Calculated properties

| Formula | System | Theory | Remark | Result |
|---|---|---|---|---|
| the gas-phase silylation WOF4 + Si2H6 → WO(SiH3)F3 + SiH3F | - | CCSD(T)//ωB97X-D3(BJ) | not checked against measurements | enthalpy of reaction at 298 K -3.4 kJ mol⁻¹ |
| zinc blende GaP | N incorporated on the P sublattice, neutral, 1e20 defects/cm³ | PBEsol (partly with r2SCAN force constants) + T-matrix and Boltzmann transport | the same calculation in r2SCAN missed its lab check | relative reduction in κ$_{ph}$ (300 K) 28 %; 300 K thermal resistivity rise due to defects 3.9 m K/kW |